Crystal, Space group, System, Theory, Remark, Result, lab value
MgGeTeO6, P-31c, -, DD-r2SCANH with spin-orbit coupling, -, calculated band gap 6.3 eV, -
Nb3Co2Au3, P4/mmm, (001) surface, r2SCAN, "on the second side of (001), next to Au", "Ea(H2O* dissociation, r2SCAN) 1.51 eV; r2SCAN H2O(g) dissociative chemisorption barrier 1.26 eV; E_ads(dissociated H2O, adjacent fragments, r2SCAN) 0.70 eV; TS energy for H2O bond scission calculated with the r2SCAN meta-GGA 1.26 eV", -
Al2GeS, I-42d, -, HSE06, -, calculated direct band gap 2.13 eV; calculated SOC-corrected band gap 1.76 eV; calculated density 3.00 g/cc; ΔE vs. competing phases 47 meV atom⁻¹, -
L12-ordered Cu3Ag, -, "neutral copper-site vacancy, μ_Cu at the Cu-rich limit", r2SCAN, -, formation enthalpy 0.8 eV, -
LaZn3N3, P63/mmc, -, r2SCAN, -, magnetic moment 0.0 μB/atom, -
Zr2VW2ReO16, P-1, -, r2SCAN+rVV10, -, V/N 13 Å^3/atom, -
2H-MoTe2, P63/mmc, start: r²SCAN, GW (G0W0 from r2SCAN), -, calculated band gap 1.1 eV, "band gap = 1.0 eV (2H, indirect, bulk)"
SrZn2As2, P-3m1, -, G0W0 with spin-orbit coupling, -, calculated band gap 1.1 eV, -